bulk SiGe (F-43m) in which 3.12% of the silicon sites are occupied by vanadium (impurity density 7.3×10²⁰ cm⁻³), ordered alloy, periodic dopants in charge state q = 0, undoped lattice parameters from r2SCAN, w/o SOC / DFT (r2SCAN) (remark: not checked against measurements) / V character of the CBM 11 % / E_c(minority spin) − E_c(majority spin) 0.009 eV